Calculated properties

Calculations on MoRu in P-6m2 with PBE yield a V/N of 14.8 Å³/atom.
Calculations on tetragonal Sn₅SSeTe₃ in I4mm, No. 107 (+1% biaxial strain in the (110) plane) with PBE yield a V/N of 31.4 Å³/atom.
With GFN1-xTB (tight binding), we obtain for SnGe in P3m1 a V/N of 28.6 Å³/atom.
With PBEsol, we obtain for TlGeN2 in P63/mmc (at 1.5 GPa) a V/N of 15.9 Å³/atom.
With PBE, we obtain for Ni$_{4}$GeSi$_{3}$ in Pm a V/N of 12.6 Å³/atom.
Calculations on L12 Au$_{3}$Pd with RPBE yield a V/N of 17.9 Å³/atom.
Calculations on Zn$_{2}$CdMgS$_{4}$ in Pm (+3% biaxial strain parallel to (001)) with PBE yield a V/N of 23.1 Å³/atom.
Calculations on Cu$_{5}$W in P6$_{3}$22 (at 6 GPa) with PET-MAD-S 1.6 (machine-learned potential) yield a V/N of 11.9 Å³/atom.